First-principles data

r2SCAN+rVV10 run on NpK2SbSe4 [No. 10] finished: hole effective mass along the b axis = 0.32 mₑ, hole eff. mass (7° from [101]) = 15 mₑ